| compound | symmetry | functional | near-Fermi-level density of states (DOS, window half-width ≈ 0.2 eV) [states/eV per atom] |
|---|---|---|---|
| Ca<sub>2</sub>Pd<sub>6</sub>Ga | C2/m, monoclinic | MS-PBEl | 0.394 |